Calculated properties

Compound & Symmetry & Case & Functional & Remark & Result & expt. \\
\hline
β-W-type Nb$_{3}$In & - & - & hybrid DFT (HSE06) & - & density of states within about 0.4 eV of the Fermi energy 0.992 states/eV per atom & - \\
tetragonal Pd$_{5}$SnSe & P4/mmm & Sn-site Ge (GeSn), 1 out of 4 & BEEF-vdW & - & density of states within about 0.4 eV of the Fermi energy 0.577 states/eV per atom & - \\
rhombohedral BaRhPt$_{2}$Ga$_{4}$ & R$\bar{3}$m & Rh-site Cu (CuRh), 1 out of 4 & DFT (r2SCAN) & - & density of states within about 0.4 eV of the Fermi energy 0.355 states/eV per atom & - \\
orthorhombic W$_{2}$RuCuAl$_{4}$ & Pmm2 & neutral Cu-on-W antisite (CuW) (14-fold site), 32-atom supercell & HSEsol & - & density of states within about 0.4 eV of the Fermi energy 0.299 states/eV per atom & - \\
tetragonal MnPdP & P4/nmm & neutral Pd vacancy (VPd), 24-atom supercell & LAK & - & density of states within about 0.4 eV of the Fermi energy 0.437 states/eV per atom; spin polarization near the Fermi level -10.82 %; total spin magnetic moment of the cell 17.82 μB; largest local spin magnetic moment μ$_{spin}$ 2.596 μB & - \\
VCr2AlB4 & Pmmm & W substituting for Cr, 1 in 8 & hybrid DFT (HSE06) & - & density of states within about 0.4 eV of the Fermi energy 0.243 states/eV per atom & - \\
orthorhombic Ba$_{3}$In$_{2}$Ge$_{2}$ & Immm & - & DFT-LDA & - & density of states within about 0.4 eV of the Fermi energy 0.448 states/eV per atom & - \\
C15 TiCo2 & Fd-3m & Pb substituting for Co, 1 in 16 & SOGGA11 & doubtful: the cell isn't fully relaxed & density of states within about 0.4 eV of the Fermi energy 1.585 states/eV per atom; spin polarization near the Fermi level -13.65 %; total spin magnetic moment of the cell 4.762 μB; largest local spin magnetic moment μ$_{spin}$ 0.509 μB & - \\
Ti2IrSi2 & P4/mbm & Co substituting for Ir, 1 in 8 & hybrid DFT (HSE06) & - & density of states within about 0.4 eV of the Fermi energy 0.288 states/eV per atom & - \\
orthorhombic HfTi$_{2}$PtAu$_{2}$Al$_{3}$ & Amm2 & - & LAK & - & density of states within about 0.4 eV of the Fermi energy 0.425 states/eV per atom & - \\
monoclinic SnSi$_{4}$C$_{2}$Ge$_{3}$ & Cm & neutral Ge-on-C antisite (GeC), 30-atom supercell & optPBE-vdW & - & density of states within about 0.4 eV of the Fermi energy 0.146 states/eV per atom & - \\
tetragonal CaCu$_{6}$As$_{2}$ & P4/mmm & - & BEEF-vdW & - & density of states within about 0.4 eV of the Fermi energy 0.323 states/eV per atom & - \\
monoclinic Ca$_{4}$Rh$_{4}$SnSi$_{2}$GeN$_{4}$ & Pm & - & r2SCAN+D3(BJ) & - & density of states within about 0.4 eV of the Fermi energy 0.207 states/eV per atom; ΔE$_{mix}$ vs. P21/m Ca$_{2}$Rh$_{2}$SiGeN$_{2}$ and P21/m Ca$_{2}$Rh$_{2}$SnSiN$_{2}$ 2.164 meV/atom & - \\
tetragonal BaIrRhB$_{2}$ & I$\bar{4}$m2 & neutral interstitial H atom ($\mathrm{H_{i}}$), 25-atom supercell & hybrid DFT (HSE06) & - & density of states within about 0.4 eV of the Fermi energy 0.207 states/eV per atom & - \\
β-PdCu & - & Pd-site Ga (GaPd), 1 out of 16 & DFT (r2SCAN) & - & density of states within about 0.4 eV of the Fermi energy 0.499 states/eV per atom & - \\
hexagonal Mg$_{4}$LaCu & P$\bar{6}$2m & - & DFT (r2SCAN) & - & density of states within about 0.4 eV of the Fermi energy 0.619 states/eV per atom & - \\
orthorhombic CoNiGe$_{4}$ & Fmmm & Ge-site Sn (SnGe), 1 out of 16 & DFT (r2SCAN) & - & density of states within about 0.4 eV of the Fermi energy 0.376 states/eV per atom & - \\
triclinic TiVSn$_{2}$Se$_{8}$ & P1 & Se-site I ($\mathrm{I_{Se}}$) (site 6 of 8), 1 out of 16 & HSE06+D3(BJ) & - & density of states within about 0.4 eV of the Fermi energy 0.209 states/eV per atom; spin polarization near the Fermi level 12.60 %; total spin magnetic moment of the cell 2.778 μB; largest local spin magnetic moment μ$_{spin}$ 1.681 μB & - \\
orthorhombic ZnGa$_{8}$Al$_{2}$ & Cmmm & - & BEEF-vdW & - & density of states within about 0.4 eV of the Fermi energy 0.379 states/eV per atom & - \\
tungsten titanium molybdenum sulfide (WTiMo2S8) & Imm2 & neutral Ti-on-Mo antisite, cell size N_atoms = 24 & DFT (r2SCAN) & - & density of states within about 0.4 eV of the Fermi energy 0.468 states/eV per atom & - \\
NiAu5Cu6 & Cmmm & neutral Au vacancy (site 2 of 3), 36-atom cell & N12 & - & density of states within about 0.4 eV of the Fermi energy 0.351 states/eV per atom & - \\
hexagonal La$_{2}$PtPdP$_{2}$ & P$\bar{6}$m2 & neutral P vacancy (VP) (next to 3 Pt), 24-atom supercell & DFT (PBEsol) & - & density of states within about 0.4 eV of the Fermi energy 0.429 states/eV per atom & - \\
orthorhombic YScAg$_{4}$ & Cmmm & neutral Sc-on-Ag antisite (ScAg) (next to 5 Ag, 3 Sc and 2 Y), 36-atom supercell & HISS & - & density of states within about 0.4 eV of the Fermi energy 0.331 states/eV per atom & - \\
Heusler MnCo$_{2}$Si & - & - & r2SCAN-L & - & density of states within about 0.4 eV of the Fermi energy 0.304 states/eV per atom; spin polarization near the Fermi level 96.36 %; largest local spin magnetic moment μ$_{spin}$ 3.036 μB & ordered moment 3.6 μB (L21, for Mn) \\